Simulation summary

## reaction HI* → H* + I* on N-terminated ε-TaN(10-11)
optB88-vdW//rev-vdW-DF2 results
remark: not checked against measurements
ΔE_rxn (species adsorbed separately): -2.54 eV

## SiH3Cl* dissociation to SiH3* + Cl* over Si-precovered, Si-terminated CoSi2(111) (16.1 adatoms/nm²), supercell area of 1.12 nm²
RPBE//rev-vdW-DF2 results
remark: not checked against measurements
ΔE_rxn (species adsorbed separately): -0.78 eV

## W(110) with a terrace Cl density of 5.3 per nm², etch step *WCl3 + *Cl → WCl4(g) (the W is an adatom, and takes Cl from the terrace), 1.13 nm² supercell
rev-vdW-DF2//r2SCAN+rVV10 results
remark: not checked against measurements; the open-shell product is less sure
reaction energy to the separated products: 5.09 eV
desorption energy of the product molecule: 4.62 eV

## surface reaction CHNH_ads → CH_ads + NH_ads over Ru(10-11)
RPBE//rev-vdW-DF2 results
remark: not checked against measurements
ΔE_rxn (species adsorbed separately): -1.04 eV

## otherwise H-passivated Si(001)-2×1 surface, reaction GaCl3(g) → GaCl2* + Cl* (dissociative adsorption) at the two atoms of one dimer (bare Ge and bare Ge), 2.36 nm² supercell
HSE06-D3(BJ)//r2SCAN+rVV10 results
remark: not checked against measurements
reaction energy ΔE, separated reactants → product, at the most favorable site found: -2.36 eV

## CH2CC(a) → CHCC(a) + H(a) on CoAl(110)-Al/Co
optB88-vdW//rev-vdW-DF2 results
remark: not checked against measurements
ΔE_rxn (species adsorbed separately): 0.10 eV

## SiH3SiH2SiH2(ads) → SiH2SiH2(ads) + SiH3(ads) on δ-Ni2Si(100) with Ni termination, axes b < a < c
rev-vdW-DF2 results
remark: not checked against measurements; an adsorbate has partly split
ΔE_rxn (species adsorbed separately): -0.64 eV

## Nb(110) with a terrace F density of 0.8 per nm², etch step *NbF + *F → NbF2(g) (the Nb is an adatom, and takes F from the terrace), 1.23 nm² supercell
RPBE//r2SCAN+rVV10 results
remark: not checked against measurements
reaction energy to the adsorbed products, before desorption: -0.50 eV

## otherwise H-capped Si(001)-(2×1) slab in which one Sn replaces the other atom of the first atom's dimer, reaction Cl* + H* → HCl(g) (recombinative desorption) at neighbouring atoms of two dimers in one row (Si-Cl and Si-H), 2.36 nm² supercell
rev-vdW-DF2//r2SCAN+rVV10 results
remark: not checked against measurements
reaction energy to the separated products: 3.08 eV

## amorphous HfO2 film surface with an areal OH density of 6.7/nm², reaction O-H* + MoCl5 → O-MoCl4* + HCl, surface cell area 1.19 nm²
HSE06-D3(BJ)//r2SCAN+rVV10 results
remark: not checked against measurements; one patch of a glass that a learned potential made
ΔE_rxn (separated reactants → separated products, surface annealed): -2.39 eV

## *Ir(C2H5)Cl2 + *H → *IrCl2 + *C2H6 on Ir(111)
optB88-vdW//rev-vdW-DF2 results
remark: this method puts whole depositions too far uphill; a bond is so stretched that an adsorbate may be little more than its pieces
ΔE_rxn (species adsorbed separately): -0.11 eV

## the reaction cyclo[C(CHCH)CCHCHCH]* → cyclo[C(CCH)CCHCHCH]* + H* on Rh(211)
rev-vdW-DF2 results
remark: not checked against measurements
ΔE_rxn (species adsorbed separately): -0.21 eV

## MgF2(110), ligand transfer F* + HCl → Cl* + HF, which hands Cl to a top Mg atom (originally bonded to 5 F), 1.58 nm² supercell
ωB97M-V//r2SCAN+rVV10 results
remark: not checked against measurements; the ligand ends on another atom
reaction energy at infinite separation of both reactants and products: 0.32 eV

## SiBrCl* → SiBr* + Cl* on Si-terminated TiSi(210) (b < c < a)
RPBE//rev-vdW-DF2 results
remark: not checked against measurements
ΔE_rxn (species adsorbed separately): -0.07 eV

## CHC_ads → C2_ads + H_ads on silicon-terminated Mo3Si(110)
RPBE//rev-vdW-DF2 results
remark: not checked against measurements
ΔE_rxn (species adsorbed separately): 0.61 eV

## CCHC(C)O(ads) → CCC(C)O(ads) + H(ads) on the Mo(321) surface
r2SCAN+rVV10//rev-vdW-DF2 results
remark: not checked against measurements
ΔE_rxn (species adsorbed separately): -0.06 eV

## F-terminated α-Al2O3(0001) (15.3 F/nm²), ligand transfer F* + AlCl(CH3)2 → Cl* + AlF(CH3)2, which hands Cl to a top Al atom (originally bonded to 3 O and 3 F; already with 2 Cl in place of as many F), 1.37 nm² supercell
RPBE//r2SCAN+rVV10 results
remark: not checked against measurements; a surface atom is also pulled from its site
ΔE from separated reactants to adsorbed products, prior to desorption: -0.52 eV

## hydroxylated monoclinic ZrO2(-111) facet bearing 4.5 bridging OH groups per square nanometer, reaction O-H* + MoO2Cl2 → O-MoOCl2(OH)*, surface cell area 1.33 nm²
ωB97M-V//r2SCAN+rVV10 results
remark: not checked against measurements
final-state energy with products adsorbed, relative to reactants at infinite separation: -2.60 eV

## bare Cu(111) surface, reaction pyrrole → NC4H4* + H* (by N-H scission), surface cell area 0.88 nm²
RPBE//r2SCAN+rVV10 results
remark: not checked against measurements
ΔE_rxn (separated reactants → adsorbed products, surface annealed): 1.00 eV

## SiCl2I_ads → SiClI_ads + Cl_ads on silicon-terminated NbSi2(10-12)
rev-vdW-DF2 results
remark: not checked against measurements
ΔE_rxn (species adsorbed separately): -0.30 eV

## α-cristobalite SiO2(101) with single silanols (one OH per surface Si) at 4.9 per nm², reaction O-Mo(NtBu)2(NMe2)* → O-Mo(NtBu)(NMe2)(NH)* + Me2C=CH2 (alkene elimination; following O-H* + Mo(NtBu)2(NMe2)2 → O-Mo(NtBu)2(NMe2)* + HNMe2; the grafted Mo is bonded to one O of the surface), 1.63 nm² supercell
rev-vdW-DF2//r2SCAN+rVV10 results
remark: not checked against measurements
reaction energy to the separated products: 2.09 eV
overall reaction energy to separated products, best site found: 1.22 eV
reaction energy to the adsorbed products, before desorption: 1.58 eV
desorption energy E_des (gaseous product): 0.51 eV

## Cl loss from SiCl2OCH(CH2N(CH3)2)(CH3)* to give SiClOCH(CH2N(CH3)2)(CH3)* + Cl* on the Ni/Si-terminated (111) facet of NiSi
RPBE//rev-vdW-DF2 results
remark: not checked against measurements
ΔE_rxn (species adsorbed separately): -0.68 eV

## the reaction Al(N(CH3)2)(CH3)2* → Al(CH3)2* + N(CH3)2* on Al-terminated Al3Ti(110)
rev-vdW-DF2 results
remark: this method puts whole depositions too far uphill
ΔE_rxn (species adsorbed separately): 0.07 eV

## bond cleavage in Mo(NH3)I* yielding Mo(NH2)I* and H* on the Mo/N-terminated (001) facet of β-phase Mo2N
RPBE//rev-vdW-DF2 results
remark: this method puts whole depositions too far uphill; the program warned about an electronic state
ΔE_rxn (species adsorbed separately): -0.69 eV